Computed values

| Crystal | Case | Functional | Remark | Result |
|---|---|---|---|---|
| defect complex V_O + 2 H near the heterointerface of an amorphous HfO$_2$ film on amorphous InGa$_3$Zn$_2$O$_8$ | 1.4 Å into the a-InGa$_3$Zn$_2$O$_8$ from interface 1 | HISS | one site in one model; one charge is only metastable; the passivant doesn't stay bonded at the defect; includes a wider rearrangement of the stack; the same calculation in HSE06 missed its lab check | (+4/+3) charge transition level above the VBM of amorphous InGa$_3$Zn$_2$O$_8$ 5.88 eV; (+2/+1) charge transition level above the VBM of amorphous InGa$_3$Zn$_2$O$_8$ 6.61 eV |
| an O vacancy with 2 N in place of 2 O beside it near the interface of amorphous Al2O3 on amorphous InGa3Zn2O8 | 0.3 Å into the amorphous InGa3Zn2O8 from interface 1 | DFT-HSE06 | one site in one model; a metastable level; this method missed its lab check | (+1/0) charge transition level above the VBM of amorphous InGa$_3$Zn$_2$O$_8$ 1.97 eV |